Calculated properties

Compound; Space group; Case; Functional; Local spin population from Voronoi analysis [electrons]
monoclinic zirconia; P2_1/c; oxygen-site sulfur, charge -1, spin 1/2, on the O site with 3 Zr at a mean 2.09 Å, about C1 symmetry, nucleus: Zr with 7 O at 2.07 to 2.28 Å, 3.17 Å from the atom with the most spin; PBEsol on HSE06 geometries; 0.150
monoclinic hafnium oxide; -; pair made of hafnium-site lutetium and hafnium-site titanium, charge +2, spin 3/2, about C1 symmetry, nucleus: Ti with 7 O at 1.83 to 2.21 Å, part of the defect, 2.12 Å from the atom with the most spin; DD-PBE0 on HSE06 geometries; -0.056